Computed values

According to PET-MAD-S 1.6 (machine-learned potential), TiPdSi2 (Pmn2_1, orthorhombic) (+3% uniaxial strain along [100]) has a ΔE vs. the undeformed cell of 4.591 meV per atom and a tension-positive uniaxial stress of 3.437 GPa.
At the GGA-PBEsol level, tantalum(V) oxide (Pmm2, orthorhombic) (+3% biaxial strain in the (001) plane) shows a ΔE vs. the undeformed cell of 26.27 meV per atom and a mean in-plane stress (negative in compression) of 11.64 GPa.
According to PET-MAD-S 1.6 (machine-learned potential), Ta2Nb2CuAgAl10 (I4/mmm, tetragonal) (+1% biaxial strain in the (001) plane) has a ΔE vs. the undeformed cell of 2.916 meV per atom and a mean in-plane stress (negative in compression) of 2.910 GPa.
According to r²SCAN, Mo3InTe3 (P6_3/m, hexagonal) (+1.5% biaxial strain in the (0001) plane) has a ΔE vs. the undeformed cell of 1.934 meV per atom and a mean in-plane stress (negative in compression) of 0.760 GPa.
At the GGA-PBE level, GeSn5N8 (Pm) (+3% biaxial strain in the (001) plane, other dimensions held) shows a ΔE vs. the undeformed cell of 18.56 meV per atom and a mean in-plane stress (negative in compression) of 6.123 GPa.
According to PBEsol+D3(BJ), Mg6SeTe5 (Cmmm) (+2.4% biaxial strain in the (001) plane) has a ΔE vs. the undeformed cell of 9.959 meV per atom and a mean in-plane stress (negative in compression) of 2.745 GPa.
At the SevenNet-l3i5+D3(BJ) (machine-learned potential) level, WMoSe4 (P2_1/m, monoclinic) (+2.4% uniaxial strain along [100], other dimensions held) shows a ΔE vs. the undeformed cell of 4.517 meV per atom and a tension-positive uniaxial stress of 2.875 GPa.
At the PBE+D3(BJ) level, WMoS3Te (P3m1, trigonal) (+3% biaxial strain in the (0001) plane) shows a ΔE vs. the undeformed cell of 23.78 meV per atom and a mean in-plane stress (negative in compression) of 6.563 GPa.
According to GFN1-xTB (tight binding), Ga4N3As (Pmm2, orthorhombic) (+1.5% shear strain between [010] and [100]) has a ΔE vs. the undeformed cell of 0.325 meV per atom and a shear stress σs of 0.457 GPa.
According to GGA-PBE, In2GaAlO6 (Cm, monoclinic) (+3% biaxial strain in the (001) plane, other dimensions held) has a ΔE vs. the undeformed cell of 17.41 meV per atom and a mean in-plane stress (negative in compression) of 7.421 GPa.
At the PET-OMat-S (machine-learned potential) level, HfZrNb2N4 (Pmm2, orthorhombic) (+2% biaxial strain in the (001) plane) shows a ΔE vs. the undeformed cell of 14.92 meV per atom and a mean in-plane stress (negative in compression) of 10.08 GPa.
At the PET-MAD-S 1.6 (machine-learned potential) level, B2CS (R3m) (-1.2% biaxial strain in the (11-20) plane) shows a ΔE vs. the undeformed cell of 3.472 meV per atom and a mean in-plane stress (negative in compression) of -5.293 GPa.
At the r²SCAN level, Ca2H3PO6 (P-62m, hexagonal) (+3.6% uniaxial strain along [0001]) shows a ΔE vs. the undeformed cell of 4.233 meV per atom and a tension-positive uniaxial stress of 3.563 GPa.
At the PET-OMat-S (machine-learned potential) level, GeSi2N4 (Pm, monoclinic) (+1% biaxial strain in the (100) plane) shows a ΔE vs. the undeformed cell of 2.761 meV per atom and a mean in-plane stress (negative in compression) of 3.905 GPa.
According to GGA-PBEsol, Ba2ZrTiO6 (P4/mmm, tetragonal) (-1.5% uniaxial strain along [110]) has a ΔE vs. the undeformed cell of 2.593 meV per atom and a tension-positive uniaxial stress of -3.978 GPa.
At the Stillinger-Weber (force field) level, Zn3S2Se (P3m1) (-3% biaxial strain in the (0001) plane) shows a ΔE vs. the undeformed cell of 17.65 meV per atom and a mean in-plane stress (negative in compression) of -5.106 GPa.
According to SevenNet-0 (machine-learned potential), RuCoNi (Cm) (+2.4% biaxial strain in the (100) plane, other dimensions held) has a ΔE vs. the undeformed cell of 19.77 meV per atom and a mean in-plane stress (negative in compression) of 10.46 GPa.
According to PET-OMAD-S (machine-learned potential), Ag5CuSn2 (Pmm2, orthorhombic) (-3% biaxial strain in the (100) plane, other dimensions held) has a ΔE vs. the undeformed cell of 23.29 meV per atom and a mean in-plane stress (negative in compression) of -7.727 GPa.
At the GGA-PBEsol level, InGaS3 (R3c, rhombohedral) (-3% biaxial strain in the (0001) plane) shows a ΔE vs. the undeformed cell of 20.82 meV per atom and a mean in-plane stress (negative in compression) of -5.798 GPa.
According to GFN1-xTB (tight binding), Mo6PbSe4S4 (P-1, triclinic) (+1% biaxial strain in the (001) plane, other dimensions held) has a ΔE vs. the undeformed cell of 2.182 meV per atom and a mean in-plane stress (negative in compression) of 1.426 GPa.
At the GGA-PBE level, InGa2AlSb4 (R3m) (+2% biaxial strain in the (11-20) plane) shows a ΔE vs. the undeformed cell of 6.606 meV per atom and a mean in-plane stress (negative in compression) of 1.704 GPa.
According to GFN1-xTB (tight binding), cubic gallium monoarsenide (-1% biaxial strain in the (110) plane) has a ΔE vs. the undeformed cell of 1.588 meV per atom and a mean in-plane stress (negative in compression) of -1.075 GPa.
At the PET-OMAD-S (machine-learned potential) level, Cd2SSe (P3m1, trigonal) (+0.75% uniaxial strain along [0001]) shows a ΔE vs. the undeformed cell of 0.263 meV per atom and a tension-positive uniaxial stress of 0.447 GPa.
According to PET-OMat-S (machine-learned potential), MgZn5O6 (P3m1, trigonal) (+1% biaxial strain in the (0001) plane) has a ΔE vs. the undeformed cell of 1.612 meV per atom and a mean in-plane stress (negative in compression) of 2.096 GPa.
At the PET-MAD-S 1.6 (machine-learned potential) level, GaAlN2 (P3m1, trigonal) (+1% biaxial strain in the (10-10) plane) shows a ΔE vs. the undeformed cell of 2.732 meV per atom and a mean in-plane stress (negative in compression) of 3.923 GPa.
According to PET-OMat-S (machine-learned potential), SnSi3C4 (P3m1, trigonal) (+3% biaxial strain in the (0001) plane, other dimensions held) has a ΔE vs. the undeformed cell of 28.19 meV per atom and a mean in-plane stress (negative in compression) of 11.91 GPa.
According to PET-OMat-S (machine-learned potential), NbMoPt6 (P-6m2, hexagonal) (-2% uniaxial strain along [0001]) has a ΔE vs. the undeformed cell of 6.266 meV per atom and a tension-positive uniaxial stress of -6.404 GPa.
According to PET-OMat-S (machine-learned potential), Ba2Mn2Sb2O (P6_3/mmc, hexagonal) (-0.5% uniaxial strain along [0001]) has a ΔE vs. the undeformed cell of 0.111 meV per atom and a tension-positive uniaxial stress of -0.242 GPa.
At the GGA-PBE level, GaAl2Sb3 (P3m1, trigonal) (+2.4% biaxial strain in the (10-10) plane) shows a ΔE vs. the undeformed cell of 10.43 meV per atom and a mean in-plane stress (negative in compression) of 2.217 GPa.
According to GGA-PBEsol, BaSrZr2O6 (P4/mmm, tetragonal) (+1.5% biaxial strain in the (001) plane, other dimensions held) has a ΔE vs. the undeformed cell of 7.695 meV per atom and a mean in-plane stress (negative in compression) of 5.647 GPa.
According to PET-OMat-S (machine-learned potential), In4NP2Sb (P-4m2, tetragonal) (+6.75% shear strain between [001] and [100]) has a ΔE vs. the undeformed cell of 10.89 meV per atom and a shear stress σs of 2.065 GPa.
At the GGA-PBE level, GeSi5C6 (P3m1, trigonal) (-4.5% biaxial strain in the (0001) plane) shows a ΔE vs. the undeformed cell of 84.03 meV per atom and a mean in-plane stress (negative in compression) of -30.21 GPa.